Calculated properties

Compound	Symmetry	System	Functional	Result
CoAgCu₄	C2/m	(2,2) superlattice	DFT (PBEsol)	average volume per atom 12.2 Å3/atom
Na₂SrS₂	P3̄m1	-	WC	mh* (harmonic average over directions) 0.820 m_e
InS	Pnnm	-	r²SCAN+D4	onset of the high-absorption region (α ≥ 10/μm) 2.361 eV; reflectivity R(λ = 589 nm) 31.12 %; optical constant n at 589 nm 3.519; extinction coefficient k at 589 nm 0.111; optical constant n at 193 nm 1.834; extinction coefficient k at 193 nm 1.862
MoIr₂Co	Ama2	-	DFT (PBEsol)	magnetic moment 0.00 μ_B/atom
NiAu₂Zn	P4/mmm	-	WC	electronic DOS in a window of about ±0.4 eV centered on the Fermi energy 0.408 states/eV per atom
SrO₂	C2/c	-	BEEF-vdW	mh* (harmonic average over directions) 1.802 m_e
HfTiIr₂	Pmma	(2,2) superlattice	r2SCAN meta-GGA	heat of formation -0.98 eV atom⁻¹
ZnSiPSb	Cc	-	HSE06 hybrid DFT	theoretical energy gap 1.48 eV
La₂FeRuGe₂	P4̄m2	(1,1) superlattice	AM05	theoretical energy gap 0.00 eV
Sc₂Pt₂Pd₂ZnCd	P4̄m2	(1,1) superlattice	r2SCAN meta-GGA	average volume per atom 16.4 Å3/atom
RbAlBiH	R3m	-	HSE06 hybrid DFT	heat of formation -0.32 eV atom⁻¹
Zr2Rh	I4/mmm	-	DFT (PBEsol)	average volume per atom 18.7 Å3/atom